Calculated properties

We ran HSE06+D3 on monoclinic ZrTiBr8 (space group No. 3) (in the unit cell of HfZrBr8) and found that its computed band gap is 3.12 eV.
We ran PBEsol+DMFT on trigonal TiV2S4Se2 (space group No. 164) (in the unit cell of TiSn2S4Se2) and found that its computed band gap is 0.00 eV.
When orthorhombic LaLuCo2Si2 (space group No. 74) (+1.2% axial strain in the [100] direction) is calculated with TM, the computed band gap is 0.00 eV.
When rhombohedral Ag2SnGeBr6 (space group No. 146) (-1.5% axial strain in the [0001] direction) is calculated with DD-r²SCANH, the computed band gap is 4.48 eV.
When rhombohedral SrPtGa2 (space group No. 166) is calculated with r2SCAN, the computed band gap is 0.00 eV.
When chalcopyrite BeSiP2 is calculated with GLLB-SC, the computed band gap is 2.02 eV.
We ran HSE06 on MnFe2Ga (space group Fm-3m) (on the lattice of MnFe2Si) and found that its computed band gap is 0.00 eV.
We ran LDA on monoclinic MoSTe (space group No. 8) (-1.5% axial strain in the [010] direction) and found that its computed band gap is 0.74 eV.
We ran PBEsol on trigonal Sn5MgS4Te2 (space group No. 156) (in the unit cell of Cd5MgS4Te2) and found that its computed band gap is 0.00 eV.
We ran HSE06 on monoclinic sodium nickel oxide (space group No. 14) (applied [100]–[010] shear of +4.5%) and found that its computed band gap is 2.06 eV.
We ran r²SCAN+SOC on CdZn3SeTe3 (space group Amm2) and found that its computed band gap is 1.12 eV.
When Rb2CdO2 (space group I4/mmm) is calculated with LDA, the computed band gap is 1.81 eV.
We ran rev-vdW-DF2 on MgLaCu2Zn2 (space group P-3m1) (on the lattice of MgLaAu2Zn2) and found that its computed band gap is 0.00 eV.
We ran HSE06 on Sn2PbSSeTe (space group I4mm) and found that its computed band gap is 0.27 eV.
We ran HSE06 on tetragonal hafnium oxide (under biaxial strain of +3% in the (110) plane, other dimensions fixed) and found that its computed band gap is 6.33 eV. Measurements on unstrained HfO2 (phase not stated) find a band gap of 5.8 eV.
We ran DD-r²SCANH on monoclinic Ag2Au2SnPbO4 (space group No. 5) (biaxial ε_∥ = +0.5%, (001) plane) and found that its computed band gap is 1.77 eV.
We ran PBEsol on monoclinic CaLaN4 (space group No. 5) (in the unit cell of SrLaN4) and found that its computed band gap is 0.00 eV.
When tetragonal Ga2AlAs3 (space group No. 119) (biaxial ε_∥ = +2%, (001) plane) is calculated with N12, the computed band gap is 0.65 eV.
When orthorhombic Co2Sn3Pb (space group No. 42) is calculated with PBEsol+DMFT, the computed band gap is 0.00 eV.
We ran optB88-vdW on W5Mo4 (space group I4/mmm) and found that its computed band gap is 0.00 eV.
We ran HSE06 on tetragonal MgSc2CAs (space group No. 123) and found that its computed band gap is 0.00 eV.
When hexagonal zinc sulfide (space group No. 186) is calculated with PBEsol0, the computed band gap is 3.92 eV. Experiment gives ZnS (sphalerite, F-43m) a band gap of 3.8 eV (p-type).
When monoclinic GaAlSe3 (space group No. 9) is calculated with HSE06, the computed band gap is 2.33 eV.
We ran PBEsol+D3(BJ) on orthorhombic Sn2Pb3Si3 (space group No. 35) (biaxial ε_∥ = -1%, (001) plane) and found that its computed band gap is 0.00 eV.